HSE06 predicts that Ti3FeRh2 (P4/mmm, tetragonal) (remark: doubtful: the cells may be in different spin or electronic states, so their differences needn't come from the stated change) has a lowest zone-center optical phonon frequency (negative if imaginary) of 41.35 cm⁻¹.